DFT results

PBEsol on HSE06 geometries predicts that an N dangling bond (backed by three Al) (charge -1; 1.3 Å into the Al0.25Ga0.75N from the interface at the N face (000-1) of Al0.25Ga0.75N; nearest its centre are N at 0.0 Å, Al at 1.8 Å and Al at 1.8 Å) in a stack of Al2O3/Al0.25Ga0.75N(0001) interface (remark: atoms' shifts narrowly missed their lab check; one small model of the interface; the glass has partly ordered) has an initial-state N 1s binding-energy shift caused by the defect (mean over 4 atoms 3.2 Å from the defect's centre, the lower in value of 2 sorts there) of -0.37 eV, an initial-state N 1s binding-energy shift caused by the defect (one atom 3.2 Å from the defect's centre, the higher in value of 2 sorts there) of -0.30 eV, an initial-state O 1s binding-energy shift caused by the defect (one atom 3.3 Å from the defect's centre) of -0.46 eV, an initial-state O 1s binding-energy shift caused by the defect (one atom 3.5 Å from the defect's centre) of -0.40 eV and an initial-state Ga 2p binding-energy shift caused by the defect (one atom 3.6 Å from the defect's centre) of -0.30 eV. PBEsol on HSE06 geometries predicts that an N vacancy (charge +1; 4.0 Å into the amorphous Si3N4 from the interface at the N face (000-1) of GaN; nearest its centre are Si at 1.3 Å, N at 2.1 Å and Si at 2.1 Å) in a stack of Si3N4/GaN stack with interfaces on the polar GaN faces (remark: atoms' shifts narrowly missed their lab check; one small model of the interface) has an initial-state N 1s binding-energy shift caused by the defect (one atom 3.2 Å from the defect's centre) of 0.62 eV, an initial-state Si 2p binding-energy shift caused by the defect (one atom 3.2 Å from the defect's centre) of 0.29 eV, an initial-state Si 2p binding-energy shift caused by the defect (one atom 3.3 Å from the defect's centre) of 0.31 eV and an initial-state Si 2p binding-energy shift caused by the defect (one atom 3.4 Å from the defect's centre) of 1.05 eV.